* dried a-SiO2 with strained, exposed Si atoms and 1.4 free OH groups per nm², C atom (in C9H17N2Zr; bonded to 3 H and N; one of 4 alike) of reacted ZrCp(NMe2)3 (split into C9H17N2Zr (on O) and C2H6N (on Si)), surface coverage 0.69 nm⁻²: r2SCAN ΔSCF on r2SCAN+rVV10 geometries (remark: its lab check passed, but had no case like this; one small patch, and a learned potential made the glass; the surface is metastable, as it has a lower form; other products may be lower) core-level C 1s binding energy (from the vacuum level of the adsorbate-free surface, calibrated to one measured line) 290.79 eV
* (2×2)-O/Ru(0001) (0.25 ML, hcp hollow), C atom (bonded to 2 F and C, and to Ru of the surface) of intact adsorbed hexafluorobutadiene, surface coverage 0.99 nm⁻²: RPBE ΔSCF on r2SCAN+rVV10 geometries (remark: its lab check passed, but had no case like this; at best metastable, as a reacted form is lower; a bond of the surface opens) core-level C 1s binding energy (from the Fermi level, calibrated to one measured line) 287.29 eV